| Formula | Symmetry | Case | Functional | Remark | Result |
|---|---|---|---|---|---|
| Ge3Se4 (1 0 0) | C2/m | terminated by a half layer of Ge over 2 Se | r2SCAN | - | mean in-plane tensile surface stress 0.9 N/m |
| BaHg (1 0 0) | Pm-3m | terminated by a half layer of Hg over Ba | r2SCAN | - | perpendicular relaxation of the outermost mercury atoms away from the slab's central plane -0.24 Å |
| Mg2SSe | P3m1 | self-trapped electron polaron | r2SCAN | no self-trapped carrier was found | E_trap 0.00 eV |
| zinc hexafluoroantimonate (0 1 1) | P-1 | terminated by F over F and F | r2SCAN+rVV10 | - | surface energy γ 0.30 J m-2 |
| AgAsO4Zn | I-4 | H_i center | r2SCAN with HSE06 band edges | further charges may be stable | charge-state transition level (+/−) referenced to the VBM 2.72 eV; charge-state transition level (+/−) under the CBM 0.08 eV |
| BrIO2Y2 | P4mm | - | r2SCAN+rVV10 | - | exfoliation energy normalised by in-plane area 16.7 meV/Å²; per-atom exfoliation energy 42 meV per atom; vacuum potential jump across the isolated layer 0.04 eV |
| alpha-quartz SiO2 | P3221 | B on Si's site next to interstitial H | HSE06 | B_Si–H_i(-2) is lower with its parts further apart; the host may rearrange around B_Si–H_i(-2); shallow levels aren't counted | most negative thermodynamically stable charge state -2 e |
| Sr4Rh | Cmce | - | r2SCAN+rVV10 | - | exfoliation energy normalised by in-plane area 45.5 meV/Å²; per-atom exfoliation energy 270 meV per atom; Fermi-level DOS of the isolated layer 0.68 per eV per atom; single-layer work function Φ 2.63 eV; single-layer thickness (outermost atoms, center to center) 4.69 Å |
| NdCuS2 | P21/c | interstitial H, in the growth that favours it most | r2SCAN with HSE06 band edges | - | formation energy in the +1 charge state with the Fermi level at the valence band maximum 0.67 eV; formation energy in the 0 charge state with the Fermi level at the valence band maximum 1.94 eV; formation energy in the -1 charge state with the Fermi level at the valence band maximum 2.98 eV |
| bixbyite indium(III) oxide | Ia-3 | nearest-neighbor Al_In–Ga_In pair | r2SCAN | - | charge-state transition level (+/0) referenced to the VBM 0.04 eV |
| Dy4MgRh (1 1 0) | F-43m | terminated by Mg over Rh, 5 Dy and Dy6Mg2Rh2 | r2SCAN | - | mean in-plane tensile surface stress 0.6 N/m |
| orthorhombic bismuth tantalate (0 1 0) | - | terminated by a half layer of Bi over O, from the bulk band edges | r2SCAN | - | valence band maximum below the vacuum level 5.25 eV |
| NbGa3 | I4/mmm | (112) surface, ending in NbGa3 over NbGa3 | r2SCAN | - | surface energy γ 1.36 J m-2 |
| Au2IrSr8 | C2/m | - | r2SCAN+rVV10 | - | bulk interlayer spacing 7.43 Å; minimum interlayer atom–atom distance 4.35 Å |
| NaCl-type cesium hydride (1 1 1) | - | terminated by a half layer of H over Cs, from the bulk band edges | HSE06 | - | EA 1.50 eV |
| tantalum iridium telluride | Cm | - | r2SCAN+rVV10 | - | single-layer thickness (outermost atoms, center to center) 3.87 Å; bulk interlayer spacing 6.74 Å; minimum interlayer atom–atom distance 3.89 Å |
| CuIn0.233Sc0.767O2 | R-3m | random alloy | r2SCAN | - | average In–O nearest-neighbor distance 2.18 Å; average Sc–O nearest-neighbor distance 2.12 Å |
| CuGe2MnSr (1 0 1) | I-4m2 | terminated by a half layer of Sr over Cu | r2SCAN | - | work function φ 2.82 eV |
| CdSe2Zn | I-42d | Eu_Cd center | r2SCAN+rVV10 with HSE06 band edges | - | zero-phonon line for electron capture in charge state +1 1.28 eV; relaxation energy E_rel (electron capture, initial charge +1) 0.13 eV; free-to-bound emission peak (radiative electron capture, initial q = +1) 1.15 eV; PL band width W(300 K) for electron capture by the +1 state 0.19 eV |
| sapphire (aluminum oxide) | - | nearest-neighbor F_O–Vac_O pair | HSE06 | F_O–v_O(-2) has rearranged away from the named sites | E_bind (F_O^- + Vac_O^- → (F_O–Vac_O)^2-, energy released on pairing) 1.30 eV |
| yttrium aluminum garnet | - | Fe_i migration, garnet, +3 charge state, unpaired electrons: 5 | RPA+ on r2SCAN's orbitals | this method missed its lab check | E_mig for diffusion in three dimensions 0.93 eV |
| FePd1−xNix (x = 0.5) | P4/mmm | random solid solution | r2SCAN | - | heat of formation -0.09 eV atom⁻¹ |
| cubic BAs | F-43m | C on As's site next to Si on As's site | HSE06 | - | total magnetic moment in charge state -2 0 μB |
| zinc-blende BP | F-43m | Ge on B's site | r2SCAN with HSE06 band edges | further charges may be stable | charge-state transition level (+/0) referenced to the VBM 1.91 eV; charge-state transition level (+/0) under the CBM 0.05 eV |
| cubic zinc sulphide | - | Sb_S center | HSE06 | - | zero-phonon line for electron capture in charge state 0 1.86 eV; relaxation energy E_rel (electron capture, initial charge 0) 0.48 eV; mean energy of the phonons coupled to electron capture by a center of charge 0 29 meV; lower limit of the Huang-Rhys parameter for electron capture at q = 0 16.5; classical nonradiative multiphonon (NMP) barrier for electron capture in charge state 0 0.99 eV; free-to-bound emission peak (radiative electron capture, initial q = 0) 1.38 eV |
| vanadium(V) oxyfluoride | Cmc21 | - | r2SCAN+rVV10 | - | exfoliation energy normalised by in-plane area 19.3 meV/Å²; per-atom exfoliation energy 59 meV per atom; ionisation energy I of the free-standing layer 10.39 eV; electron affinity of the monolayer 7.00 eV |
| B2 cesium iodide (1 0 0) | - | terminated by a half layer of Cs over I | r2SCAN+rVV10 | - | perpendicular relaxation of the outermost cesium atoms away from the slab's central plane -0.47 Å |
| Al4Co2Mn (10-11) | R-3m | terminated by Al over Co, Al and Mn | r2SCAN | - | work function φ 4.15 eV |
| monoclinic HfO2 | P21/c | C on O's site next to Ta on Hf's site | HSE06 | shallow levels aren't counted | most negative thermodynamically stable charge state -2 e |
| CuP2PtSr2 (10-11) | P-6m2 | terminated by a half layer of Sr over Pt | r2SCAN | - | work function φ 3.17 eV |
| zinc-blende boron nitride | - | nearest-neighbor O_N–Si_B pair | PBE0 | - | charge-state transition level (2+/0) referenced to the VBM 4.32 eV |
| orthorhombic perovskite strontium hafnate | Pnma | Al_Hf center | r2SCAN with HSE06 band edges | - | charge-state transition level (0/−) referenced to the VBM 1.09 eV; charge-state transition level (0/−) under the CBM 4.76 eV |